First-principles data

HfO2 with the monoclinic P21/c structure, Be acceptors on 3.12% of the cation sublattice, O-site vacancies (1.56%) providing charge compensation, on a (001) polar-phase template at 0% epitaxial strain, in its own energetically favored orientation, one Hf31BeO63 quasirandom configuration by HSE06 on r2SCAN+rVV10 geometries (remark: not checked against measurements) -> energy referenced to the polar Pca21 film -63.7 meV per formula unit
polar Pca2₁ phase of HfO2 with 6.25 cat.% Ce, on a (001) polar-phase template at +3% epitaxial strain, in its own energetically favored orientation, one Hf30Ce2O64 quasirandom configuration by HSE06 on r2SCAN+rVV10 geometries (remark: not checked against measurements) -> energy referenced to the polar Pca21 film -20.7 meV per formula unit
tetragonal (P42/nmc) ZrO2:Al with Al at a cation-site fraction of 12.5% and compensating V_O at an O-site fraction of 3.12%, on a (111) polar-phase template at +2% epitaxial strain, in its own energetically favored orientation, one Zr28Al4O62 quasirandom configuration by r2SCAN+rVV10 (remark: this method missed its lab check; the polar phase is strongly distorted; the tetragonal cell is distorted, and is tetragonal only on average) -> energy referenced to the polar Pca21 film -21.0 meV per formula unit
ZrO2 with the monoclinic P21/c structure, Y acceptors on 12.5% of the cation sublattice, O-site vacancies (3.12%) providing charge compensation, on a (001) polar-phase template at 0% epitaxial strain, in its own energetically favored orientation, one Zr28Y4O62 quasirandom configuration by r2SCAN (remark: not checked against measurements; a more distorted form of the stress-free polar phase is lower) -> energy referenced to the polar Pca21 film -34.9 meV per formula unit
polar orthorhombic (Pca21) Hf0.5Zr0.5O2 with Ca on 6.25% of the cation sites and compensating vacancies on 3.12% of the O sites, clamped to the polar phase's (111) plane at +2% biaxial strain, in its own lowest orientation, one quasi-random Hf15Zr15Ca2O62 cell by PBEsol (remark: not checked against measurements) -> energy referenced to the polar Pca21 film 0.0 meV per formula unit
antipolar Pbca-ZrO2 with 12.5% of the host cations replaced by cerium, on a (111) polar-phase template at +2% epitaxial strain, in its own energetically favored orientation, one Zr28Ce4O64 quasirandom configuration by r2SCAN+rVV10 (remark: not checked against measurements) -> energy referenced to the polar Pca21 film 6.9 meV per formula unit
Hf0.5Zr0.5O2 with the monoclinic P21/c structure, Ba acceptors on 3.12% of the cation sublattice, O-site vacancies (1.56%) providing charge compensation, on a (001) polar-phase template at -1% epitaxial strain, in its own energetically favored orientation, one Zr16Hf15BaO63 quasirandom configuration by HSE06 on r2SCAN+rVV10 geometries (remark: not checked against measurements) -> energy referenced to the polar Pca21 film -37.0 meV per formula unit
Hf0.5Zr0.5O2 with the monoclinic P21/c structure and 6.25% cationic substitution by Ce, on a (001) polar-phase template at +3% epitaxial strain, in its own energetically favored orientation, one Hf15Zr15Ce2O64 quasirandom configuration by LDA (remark: not checked against measurements) -> energy referenced to the polar Pca21 film -97.2 meV per formula unit